Calculated properties

With optB88-vdW//rev-vdW-DF2, we obtain for the reaction cyclo[CH(SiCl)CHCHCHCH]* → cyclo[CH(Si)CHCHCHCH]* + Cl* on Si-terminated hexagonal MoSi2(10-11) (remark: the same calculation in rev-vdW-DF2 missed its lab check) an intrinsic activation energy of the surface step, from the adsorbed reactant of 0.32 eV.

With DFT-HSE06, we obtain for Sn on Hf's site in monoclinic HfO2 (P21/c) (charge -1, spin 1/2, about C1 symmetry, nucleus: O with 3 Hf at 2.12 to 2.19 Å and 1 Sn at 2.31 Å, 2.31 Å from the atom with the most spin) (remark: this charge is never the stable one) a smallest-magnitude principal value of the ¹⁷O hyperfine tensor of -92.6 MHz, a ¹⁷O principal hyperfine coupling constant (middle by magnitude) of -93.0 MHz, a ¹⁷O principal hyperfine coupling constant (largest in magnitude) of -129 MHz and a core-polarisation term of the isotropic ¹⁷O HFCC of 8.44 MHz.

Calculations on a shorted PbTiO3-based FeCAP (P4mm phase, (001) orientation) with Pt(001) electrodes (17 cation planes thick, ending in TiO2, fcc Pt strained to fit the film, abrupt single-domain model, with Hf in place of all the outermost cations at its top interface) with r²SCAN+rVV10 (remark: not checked against measurements; such voltages were far off in lab checks, mostly with the wrong sign) yield a built-in potential at zero displacement field (top minus bottom electron barrier) of 0.31 V.

Calculations on an In atom (bonded to 6 O; 2.03 Å from the defect) at an O vacancy (charge +2; the missing O was bonded to 3 In and 1 Ga; nearest metals In at 2.0 Å, In at 2.2 Å, Ga at 2.8 Å, In at 2.8 Å and In at 3.5 Å) in InGaZnO4 (amorphous, quench rate = 270 K/ps) with DFT-r2SCAN (remark: such values missed their lab check, which had only other elements; a learned potential made the glass; the structure isn't a minimum in HSE06; includes a lasting rearrangement of the glass) yield a C_Q(¹¹⁵In) of -138 MHz and an asymmetry ηQ of the quadrupole coupling tensor of 0.63.